Simulation summary

amorphous InGaZnO4 of low density (5.24 g/cm³), O atom (bonded to 1 In and 2 Zn; 2.97 Å from the defect) at an O vacancy holding one H (charge -1; as H on metal; the missing O was bonded to 2 Ga and 1 Zn; nearest metals Ga at 1.8 Å, Zn at 2.0 Å, Ga at 2.8 Å, Zn at 3.1 Å and Zn at 3.6 Å)
functional: r2SCAN meta-GGA
remark: such values missed their lab check; a learned potential made the glass; it may ionize in a larger cell; metals trap two of the electrons, and in HSE06 such forms are almost never as stable as charge +1
nuclear quadrupole coupling constant C_Q of ¹⁷O: 2.97 MHz
η$_Q$: 0.38

non-crystalline In–Ga–Zn oxide with [In]:[Ga]:[Zn] = 4:2:3, O atom (neighbours Ga at 1.87 Å (which has 4 O), In at 2.13 Å (4 O), In at 2.16 Å (5 O); 2.76 Å from the defect) at an O vacancy (charge 0; the missing O was bonded to 1 In, 1 Ga and 2 Zn; nearest metals Ga at 1.7 Å, Zn at 1.9 Å, Zn at 2.0 Å, In at 2.9 Å and Ga at 3.2 Å)
functional: LAK on r2SCAN geometries
remark: such values missed their lab check; a learned potential made the glass; the sign means little, as η is near 1
nuclear quadrupole coupling constant C_Q of ¹⁷O: -4.29 MHz
η$_Q$: 0.96